Computed values

formula  functional  result
gas-phase ligand exchange Ti(N(CH3)2)4 + SiH2Cl2 → TiH(N(CH3)2)3 + SiHCl2N(CH3)2  ωB97X-D3(BJ)  new Ti–H bond length in the first product 1.73 Å; Mayer bond order of the first product's new titanium–hydrogen bond 0.92; Hirshfeld atomic charge of titanium in product 1 0.43 e; Si-N distance (new bond, second product) 1.69 Å; MBO of the newly formed Si–N bond in product 2 1.24; partial atomic charge of silicon in the second product (Hirshfeld method) 0.37 e
the gas-phase ligand exchange TiH3F + SiH4 → TiH4 + SiH3F  ωB97X-D3(BJ)  new Ti–H bond length in the first product 1.69 Å; Mayer bond order of the first product's new titanium–hydrogen bond 0.97; Hirshfeld atomic charge of titanium in product 1 0.57 e; Si-F distance (new bond, second product) 1.61 Å; MBO of the newly formed Si–F bond in product 2 1.06; partial atomic charge of silicon in the second product (Hirshfeld method) 0.43 e